When CdAs2O6 (space group P-31m, No. 162) is calculated with r2SCAN meta-GGA, the hole mass (in the ab plane) is 2.1 m_e and the hole mass (along c) is 2.0 m_e.
We ran r2SCAN+rVV10 on Bi3AuBa (space group Pmn21, No. 31) and found that its colour CIELAB (L*) is 79, its colour CIELAB (a*) is 0.00, its colour CIELAB (b*) is 4 and its colour CIELAB (C*) is 4.
We ran r2SCAN meta-GGA on ordered Hf0.5Zr1.5Au (space group P4mm, No. 99) and found that its states at Fermi level with spin-orbit coupling is 0.41 per eV per atom.
We ran r2SCAN+U on VP4O12 (space group C2/c, No. 15) and found that its nearest neighbours (P–O) is 1.45 Å and its nearest neighbours (V–O) is 1.85 Å.